Formula, Symmetry, Case, Theory, Density of states within about 0.2 eV of the Fermi energy [states/eV per atom]
SrCu2GeSb2, P-3m1, +1% biaxial strain in the (0001) plane, optB88-vdW, 0.129